We ran r2SCAN+rVV10 on BaTm2Te4 (Pnma) and found that its modulus of rigidity (G) is 25 GPa and its Young's modulus of elasticity is 63 GPa.
When MgHg3S4 (I-42m) is calculated with r2SCAN+rVV10, the modulus of rigidity (G) is 15 GPa and the Young's modulus of elasticity is 40 GPa.